{"formula": "amorphous Al2O3 with 7.2 OH per nm²", "case": "reaction O-H* + MoO2Br2 → O-MoOBr2(OH)*, 1.11 nm² cell", "xc": "ωB97M-V//r2SCAN+rVV10", "remark": "r2SCAN+rVV10 missed its lab check on barriers; includes a surface proton's move; one patch of a glass that a learned potential made; the slab has a lower form", "activation barrier (from the adsorbed state) [eV]": 1.20}
{"formula": "gas-phase dissociation nPrNH2 → CH3CH2CH2NH + H", "case": "parent molecule: propylamine", "xc": "r2SCAN-D4//ωB97X-D3(BJ)", "remark": "not checked against measurements", "bond dissociation energy at 0 K [eV]": 3.97}
{"formula": "the reactant complex of the gas-phase protolysis Cu(iPr-amd) + HCl → CuCl + HiPr-amd", "case": "singlet; HiPr-amd: N,N'-diisopropylacetamidine, iPr-amd: N,N'-diisopropylacetamidinate", "xc": "PW6B95-D3(BJ)//ωB97X-D3(BJ)", "remark": "not checked against measurements", "enthalpy at 298 K relative to the separated reactants [kJ/mol]": -55.3}
{"formula": "amorphous In-Ga-Zn oxide (In:Ga:Zn = 2:1:1)", "case": "Zn atom (with a share of the trapped electrons; neighbours O at 1.93, 1.95 and 2.13 Å; nearest metal In at 2.64 Å; 1.68 Å from the defect) at an O vacancy (charge 0; the missing O was bonded to 3 In and 1 Zn; nearest metals Zn at 1.7 Å, In at 2.1 Å, In at 2.1 Å, In at 2.6 Å and In at 3.5 Å)", "xc": "LAK on r2SCAN geometries", "remark": "such values missed their lab check; a learned potential made the glass", "quadrupole coupling C_Q of ⁶⁷Zn [MHz]": 19.3, "field-gradient asymmetry η": 0.18}
{"formula": "isolated neutral Sc–Nb diatomic system", "case": "classical trajectories on the repulsive branch of the lowest potential curve found, at the stated c.m. energy", "xc": "scalar-relativistic ωB97M-V", "remark": "not checked against measurements", "momentum-transfer cross section (at 100 eV) [Å²]": 3.91, "momentum-transfer cross section (at 300 eV) [Å²]": 2.44, "momentum-transfer cross section (at 1000 eV) [Å²]": 1.31, "momentum-transfer cross section (at 3000 eV) [Å²]": 0.643}
{"formula": "hexagonal ZrB₂", "sg": "No. 191", "case": "AlB₂ structure, sheared on the (112̄2) plane in the [112̄3̄] direction, all other stresses zero", "xc": "r2SCAN", "remark": "past the first instability in r2SCAN", "strain energy (at 21% shear strain) [meV/atom]": 248.4, "strain energy (at 24.5% shear strain) [meV/atom]": 332.6, "strain energy (at 28% shear strain) [meV/atom]": 426.6, "strain energy (at 31.5% shear strain) [meV/atom]": 528.1, "strain energy (at 35% shear strain) [meV/atom]": 634.8, "strain energy (at 38.5% shear strain) [meV/atom]": 742.0}
{"formula": "amorphous Si₃N₄ surface with 4.3 F/nm² and 4.3 NH/nm²", "case": "etch step (*N)2SiF2 + CF4(g) → (*N)SiF3 + *N(CF3) (CF4 breaking the Si-N back bond; once the site has reacted with 1 HF), Si site with initial bond lengths Si-F 1.58, 1.58 Å and Si-N 1.72, 1.74 Å, breaking the 1.72 Å bond, 1.16 nm² cell", "xc": "r2SCAN+rVV10", "remark": "one patch of a glass that a learned potential made; one site of one small amorphous model; the surface is metastable, as it has a lower form", "zero-point correction to the activation barrier (from the adsorbed state) [eV]": -0.04, "zero-point correction to the transition-state energy (relative to the separated reactants) [eV]": -0.03, "zero-point correction to the adsorption energy before reaction [eV]": 0.01}
{"formula": "α-quartz SiO2", "sg": "P3221", "case": "As on Si's site next to interstitial H, net spin 0 μB at charge 0 and 1 μB at charge -1", "xc": "HISS", "remark": "it has rearranged away from the named sites; one charge is never the lowest (negative U); such values missed their lab check", "relaxation energy (charge 0, from the geometry of charge -1) [eV]": 3.04}
{"formula": "reaction Al(acac)Cl2* → Al(acac)Cl* + Cl* on Al-terminated θ-CuAl2(001)", "case": "acac: acetylacetonate", "xc": "harmonic transition-state theory on r2SCAN+rVV10//rev-vdW-DF2", "remark": "the same calculation in rev-vdW-DF2 missed its lab check on barriers; an adsorbate has partly split", "log10 of the forward rate constant in s⁻¹ (200 °C)": 10.5, "log10 of the forward rate constant in s⁻¹ (300 °C)": 10.9, "log10 of the forward rate constant in s⁻¹ (400 °C)": 11.1}
{"formula": "gaseous butanol (BuOH)", "case": "C atom (bonded to 2 H and 2 C; C-C 1.51 to 1.52 Å), isolated-molecule calculation", "xc": "RPBE ΔSCF on r2SCAN+rVV10 geometries", "core-level C 1s binding energy (from the vacuum level, calibrated to one measured line) [eV]": 290.45, "core-level C 1s binding-energy shift (relative to C bonded to 4 H in gaseous CH4) [eV]": -0.39}
{"formula": "the gas-phase reaction ZrF4(NCMe) → ZrF4 + MeCN", "case": "NCMe: acetonitrile", "xc": "a collision-limit estimate on CCSD(T)//PBE0-D3(BJ)", "remark": "not checked against measurements", "log10 of an upper bound on the high-pressure rate constant in s⁻¹ (200 °C)": 8.6, "log10 of an upper bound on the high-pressure rate constant in s⁻¹ (300 °C)": 10.0, "log10 of an upper bound on the high-pressure rate constant in s⁻¹ (400 °C)": 11.0}
{"formula": "V_O near the a-SiO₂/a-InGaZnO₄ interface", "case": "2.2 Å into the amorphous InGaZnO4 from interface 2, total charge +1, reaction: H in the O vacancy → the vacancy + H on a nearby anion", "xc": "HSE06 + transition-state theory with a kT/h prefactor", "remark": "one path at one site in one model; the products have a lower arrangement; not checked against measurements", "log10 of the zero-point-corrected reverse rate per second (at 125 °C)": 0.6, "log10 of the zero-point-corrected reverse rate per second (at 400 °C)": 5.8}
{"formula": "monoclinic (P21/c) Hf0.5Zr0.5O2 with V on 12.5% of the cation sites and N on 6.25% of the anion sites", "case": "stress-free, one quasi-random Hf14Zr14V4O60N4 cell", "xc": "PBEsol", "remark": "not checked against measurements", "shortest edge of the pseudocubic cell [Å]": 5.086, "middle edge of the pseudocubic cell [Å]": 5.145, "longest edge of the pseudocubic cell [Å]": 5.308}
{"formula": "rock salt GaN with Ca on 4.17% of the cation sites and Zr on 4.17% of the cation sites", "case": "stress-free, one quasi-random Ga44Ca2Zr2N48 cell", "xc": "HSE06 on r2SCAN+rVV10 geometries", "remark": "the same calculation in r2SCAN+rVV10 missed its lab check", "energy relative to the wurtzite phase [meV per formula unit]": 802.0}
{"formula": "reaction of Si(NH₂)(NHSiH₃)₃ with H₃PO₄ in aqueous solution to form SiH₃(NH₂) and Si(NH₂)(NHSiH₃)₂(OP(O)(OH)₂)", "case": "in pure water, 1 M undissociated molecules, continuum solvation only", "xc": "PBE0-D3(BJ)/SMD//B3LYP-D4", "remark": "checked against only a few measurements", "Gibbs energy of reaction at 25 °C [kJ/mol]": -60.3}
{"formula": "ligand-loss step (cyclo[CCHCHCHCH])Rh(COD)(ad) → cyclo[CCHCHCHCH](ad) + Rh(COD)(ad) on the (211) facet of Rh", "case": "cod: 1,5-cyclooctadiene", "xc": "harmonic transition-state theory on RPBE//rev-vdW-DF2", "remark": "no saddle, and the path may rise further", "log10 of the forward rate constant in s⁻¹ (200 °C)": 7.8, "log10 of the forward rate constant in s⁻¹ (300 °C)": 8.7, "log10 of the forward rate constant in s⁻¹ (400 °C)": 9.4, "log10 of the backward rate constant in s⁻¹ (300 °C, per site at unit coverages)": 4.7}